Calculated properties

When an O vacancy decorated with 2 H atoms close to the a-Al₂O₃/bixbyite-In₂O₃(001) interface (1.2 Å from interface 1 on the amorphous Al₂O₃ side) is calculated with DFT-r2SCAN (remark: one site in one model; one charge is only metastable; the passivant doesn't stay bonded at the defect; includes a wider rearrangement of the stack; its depth differs with its charge; the same calculation in HSE06 missed its lab check), the +4/+2 transition level above the VBM of bixbyite In₂O₃ is 1.99 eV.